Compound	Space group	Case	Method	300 K emission peak width (FWHM) for capture of a CBM electron by the 0 charge state [eV]
Li3P7	No. 19	phosphorus-site oxygen, site at 0.03 0.93 0.23, multiplicity 4, Wyckoff letter a	r2SCAN with HSE06 band edges	0.42